Compound & Symmetry & System & Functional & Remark & Result \\
\hline
In2AsSb & I-42d & (110) surface, 13.4 Å film & MS-B86bl & - & IP 4.62 eV \\
rhombohedral Mg₄RhAu₂Ag & R-3m & Ca_{Mg} (next to 3 Ag, 4 Au, 6 Mg and 1 Rh), 1 out of 16 & HSE & - & DOS within ~0.4 eV of EF 0.289 states/eV per atom \\
ZrSnS3Se & C2/m & Pb substituting for Sn (next to 4 S and 2 Se), 1 in 4 & GGA-PBEsol & - & calculated HOMO-LUMO gap 0.000 eV \\
Ga2Al4P3Sb3 & P-4m2 & neutral Al vacancy (site 2 of 2), 24-atom cell & GGA-PBEsol & - & calculated HOMO-LUMO gap 0.000 eV \\
trigonal TeAsCl & P3m1 & 2D form, 2-layer-thick film & HSE06+D3(BJ) & - & calculated bandgap energy 0.70 eV \\
rhombohedral MnCr₂GeTe₆ & R3 & Co_{Cr} (site 1 of 2), 1 out of 6 & GGA-PBEsol & - & DOS within ~0.4 eV of EF 0.551 states/eV per atom; degree of spin polarisation around EF 7.68 %; total spin moment ms of the cell 24.1 μB; maximum local spin moment 3.347 μB \\
trigonal Ba₃CoTa₂O₉ & P-3m1 & V_{Ba}× (site 1 of 2), 30-atom cell, chemical potentials of the pure elements & GGA-PBEsol & - & ΔEf 6.67 eV \\
monoclinic Rb₂TlInO₄ & P2/m & V_{In}×, 32-atom cell, chemical potentials of the pure elements & WC & doubtful: it includes the strain energy of another functional's geometry & ΔEf 8.57 eV \\